DFT results

compound & system & functional & remark & share of the conduction band edge on Tc [%] & spin splitting of the conduction band edge (minority minus majority) [eV] \\
\hline
2H-WS2 (P63/mmc) with Tc on 4.17% of the W sites (7.7×10²⁰ cm⁻³) & bulk layered crystal, periodic array of neutral dopants, at the undoped r2SCAN+rVV10 lattice, site symmetry mm2, no spin-orbit coupling & TASK on r2SCAN+rVV10 geometries & not checked against measurements; another form is close in energy, and other methods may prefer it & 3.0 & 0.012 \\